When CoGaGe (F-43m) is calculated with r2SCAN, the lattice constant a is 5.586 Å, the density is 7.672 g/cm³, the mean distance to the nearest neighbour is 2.419 Å and the shortest distance between two atoms is 2.419 Å.
We ran r2SCAN+rVV10 on Cl substituting for Se (site 1 of 5) in Pt4SSe5Te2 (P3m1) (1 in 15) and found that its density of states within about 0.4 eV of the Fermi level is 0.310 states/eV per atom.
When a neutral Ni vacancy defect in Rh2NiInC (P4/mmm, tetragonal) (30-atom cell) is calculated with r2SCAN+rVV10, the density of states within about 0.4 eV of the Fermi level is 0.467 states/eV per atom.
We ran HSE06 on a neutral Te vacancy (site 2 of 2) in Pb7S2Se2Te3 (C2/m) (42-atom cell, from the pure elements) (remark: doubtful: it includes the strain energy of another functional's geometry) and found that its formation energy is 2.32 eV.